DFT results

N1 Pd1 Zr2 in R3m; DFT (PBEsol); elastic Debye temperature 370.7 K